DFT results

At the r²SCAN+rVV10 level, Hf3Ru2Pd in P4/mmm shows a density of states N(E) averaged over approximately EF ± 0.2 eV of 0.561 states/eV per atom.
At the HSE03 level, Mg2LaCu2 in I4/mmm, tetragonal shows a calculated energy gap of 0.0 eV.